First-principles data

Calculations on NbMoS4 (Pmma) (at 2 GPa) with PBE+D3(BJ) (remark: doubtful) yield a density of states within about 0.4 eV of the Fermi level of 0.449 states/eV per atom.
With DFT-r2SCAN, we obtain for hexagonal intermetallic MoAl5 (P6322) a density of states within about 0.4 eV of the Fermi level of 0.173 states/eV per atom.
Calculations on monoclinic tungsten niobium vanadium oxide (WNb2VO8) (Pm) (+3% uniaxial strain along [100]) with DFT-PBEsol (remark: doubtful) yield a density of states within about 0.4 eV of the Fermi level of 0.462 states/eV per atom.
Calculations on orthorhombic titanium vanadium silicide (TiVSi2) (Pmm2) with DFT-PBE yield a density of states within about 0.4 eV of the Fermi level of 0.705 states/eV per atom.
With optB88-vdW, we obtain for monoclinic hafnium tantalum tungsten carbide (HfTaWC3) (C2/c) a density of states within about 0.4 eV of the Fermi level of 0.356 states/eV per atom.
Calculations on orthorhombic tungsten titanium oxide (WTiO4) (Pmn21) (at 6 GPa) with LAK yield a density of states within about 0.4 eV of the Fermi level of 0.411 states/eV per atom.
Calculations on Hf3NbO8 (Pm-3m) (at 4.5 GPa) with DFT-PBEsol (remark: doubtful: the average over energy may be far from the value at the Fermi level itself, and can even change the other way) yield a density of states within about 0.4 eV of the Fermi level of 0.324 states/eV per atom.
Calculations on tetragonal titanium tantalum oxide (TiTaO4) (I41md) with DFT-r2SCAN yield a density of states within about 0.4 eV of the Fermi level of 0.303 states/eV per atom, a spin polarisation near the Fermi level of 75.38 % and a largest spin moment on one atom of 0.741 μB.
With LAK, we obtain for hexagonal ZrN (zirconium(III) nitride) (P63/mmc) (started as wurtzite) a density of states within about 0.4 eV of the Fermi level of 0.403 states/eV per atom.
With rVV10, we obtain for hexagonal MoB2 (molybdenum diboride) (P63/mmc) a density of states within about 0.4 eV of the Fermi level of 0.280 states/eV per atom.
With r2SCAN+rVV10, we obtain for orthorhombic AlAs4B3 (Imm2) (at 1.5 GPa) (remark: doubtful: the average over energy may be far from the value at the Fermi level itself, and can even change the other way) a density of states within about 0.4 eV of the Fermi level of 0.139 states/eV per atom.
Calculations on monoclinic NbS7SeW3 (Pm) with PBE+D3(BJ) (remark: doubtful) yield a density of states within about 0.4 eV of the Fermi level of 0.234 states/eV per atom.
With DFT-r2SCAN, we obtain for Hf3CN2 (C2/m) (-3% biaxial strain in the (001) plane, other dimensions held) a density of states within about 0.4 eV of the Fermi level of 0.228 states/eV per atom, an energy relative to the unstrained cell of 52.10 meV/atom and a mean in-plane stress, positive in tension of -25.30 GPa.
Calculations on magnetite (Fe3O4) (Fd-3m) with DFT-PBE (remark: not the ground state) yield a density of states within about 0.4 eV of the Fermi level of 0.900 states/eV per atom, a spin polarisation near the Fermi level of -34.64 % and a largest spin moment on one atom of 3.699 μB. When it is measured, the ordered moment is 3.6 μB (single crystal, for Fe, 298 K, B (octahedral) site, possibly 1.2% Ti, room temperature uncertain).
Calculations on cubic aluminum sulfide (Al3S4) (Fd-3m) (+3.38% shear strain between [001] and [110]) with revPBE yield a density of states within about 0.4 eV of the Fermi level of 0.234 states/eV per atom.
Calculations on Pt2GeSi (Pmc21) (-1.5% uniaxial strain along [010]) with LAK yield a density of states within about 0.4 eV of the Fermi level of 0.220 states/eV per atom.
Calculations on TiTaAl2 (C2/m) (+1.5% uniaxial strain along [010]) with RPBE yield a density of states within about 0.4 eV of the Fermi level of 0.631 states/eV per atom.
Calculations on monoclinic Ge10SiSn (Pm) (+1.5% shear strain between [001] and [010]) with DFT-PBE yield a density of states within about 0.4 eV of the Fermi level of 0.052 states/eV per atom.
Calculations on Ta3Si4C5Ge2 (Cm) with DFT-PBE yield a density of states within about 0.4 eV of the Fermi level of 0.257 states/eV per atom.
Calculations on V2Al5 (P4/mbm) (+1% uniaxial strain along [100]) with PW91 yield a density of states within about 0.4 eV of the Fermi level of 0.600 states/eV per atom.
With DFT-r2SCAN, we obtain for orthorhombic silver niobium selenide (Ag3NbSe4) (Imm2) a density of states within about 0.4 eV of the Fermi level of 0.298 states/eV per atom.
Calculations on Nb2Ti6Si7Ge (Pmmm) (+1.5% shear strain between [100] and [010]) with DFT-PBEsol yield a density of states within about 0.4 eV of the Fermi level of 0.601 states/eV per atom, an energy relative to the unstrained cell of 0.761 meV/atom and a shear stress of 1.137 GPa.
Calculations on trigonal vanadium tungsten niobium sulfide (VW2NbS8) (P3m1) (+2.25% biaxial strain in the (0001) plane, other dimensions held) with PBE+D3(BJ) (remark: doubtful: the average over energy may be far from the value at the Fermi level itself, and can even change the other way) yield a density of states within about 0.4 eV of the Fermi level of 0.309 states/eV per atom and a spin polarisation near the Fermi level of -16.49 %.
Calculations on MnFeIn4O8 (F-43m) (+1% biaxial strain in the (001) plane) with PW91 (remark: not the ground state; doubtful) yield a density of states within about 0.4 eV of the Fermi level of 0.226 states/eV per atom and a spin polarisation near the Fermi level of -90.13 %.
With DFT-r2SCAN, we obtain for monoclinic tantalum molybdenum carbide (Ta2MoC3) (C2/m) a density of states within about 0.4 eV of the Fermi level of 0.385 states/eV per atom.
Calculations on trigonal Al3In3N4P2 (P3m1) (at 6 GPa) with MS2 yield a density of states within about 0.4 eV of the Fermi level of 0.073 states/eV per atom.
Calculations on trigonal ReS6Se2W3 (P3m1) with revTPSS yield a density of states within about 0.4 eV of the Fermi level of 0.207 states/eV per atom.
Calculations on Ni2ZnGa (Pmm2) (+1.5% uniaxial strain along [001], other dimensions held) with DFT-PBE yield a density of states within about 0.4 eV of the Fermi level of 0.523 states/eV per atom, an energy relative to the unstrained cell of 1.082 meV/atom and a uniaxial stress, positive in tension of 2.311 GPa.
Calculations on triclinic intermetallic Co2Ir2NiCu3 (P1) (+0.8% biaxial strain in the (001) plane) with DFT-PBE yield a density of states within about 0.4 eV of the Fermi level of 1.120 states/eV per atom, a spin polarisation near the Fermi level of -37.49 %, a largest spin moment on one atom of 1.840 μB, an energy relative to the unstrained cell of 1.958 meV/atom and a mean in-plane stress, positive in tension of 3.118 GPa.
Calculations on ζ-Fe2N-type tungsten hemicarbide with DFT (LDA) yield a density of states within about 0.4 eV of the Fermi level of 0.473 states/eV per atom.
With DFT-r2SCAN, we obtain for orthorhombic copper tin antimonide (Cu12Sn3Sb) (Pmm2) (+1.5% biaxial strain in the (001) plane, other dimensions held) a density of states within about 0.4 eV of the Fermi level of 0.237 states/eV per atom and a mean in-plane stress, positive in tension of 3.816 GPa.
With DFT-PBE, we obtain for Sn3ZrPtS7 (I4mm) a density of states within about 0.4 eV of the Fermi level of 0.226 states/eV per atom.